First-principles data

formula & space group & system & theory & remark & result & measured \\
\hline
AgAl & Pmmn & +2.4% biaxial strain in the (010) plane, other dimensions held & PBE & - & average nearest-neighbour interatomic distance 2.772 angstrom; smallest first-neighbour distance of silver 2.772 angstrom; distance from Ag to its farthest first-shell neighbor 3.174 angstrom & - \\
β-quartz GeO2 & - & - & PBE+D3(BJ) & doubtful: it includes the strain energy of another functional's geometry & ΔEf -1.5 eV/atom & GeO2 (phase not stated): formation enthalpy = -538 kJ/mol, or -1.86 eV/atom (298 K) \\
PbCd2V2O8 & R-3m & - & PBE+U & - & net magnetic moment μ 0.0 Bohr magnetons per atom & - \\
MgZn3S4 & P3m1 & - & PET-MAD-S 1.6+D3(BJ) (machine-learned potential) & - & ΔEf -1.2 eV/atom & - \\